DFT results

## orthorhombic Pt2GeBi (Pbcm, #57), (010) facet, 10.9 Å thick layer
r2SCAN results
density of electronic states g(E) within roughly 0.2 eV on either side of the Fermi level: 0.470 states/eV per atom

## trigonal Pd-Cu-Al compound Pd2CuAl3 (P-3m1, #164), (11-20) facet, 8.5 Å thick layer
HSE06 results
density of electronic states g(E) within roughly 0.2 eV on either side of the Fermi level: 0.267 states/eV per atom

## rhombohedral barium gadolinium oxide BaGdO3 (R-3c, #167)
PBEsol results
density of electronic states g(E) within roughly 0.2 eV on either side of the Fermi level: 0.339 states/eV per atom
degree of spin polarisation around E_F: 99.83 %
largest local magnetic moment (spin contribution): 6.536 μ_B

## monoclinic Ir-Co-Ni-Al compound Ir2Co2NiAl5 (P2/m, #10)
HSE06 results
density of electronic states g(E) within roughly 0.2 eV on either side of the Fermi level: 0.227 states/eV per atom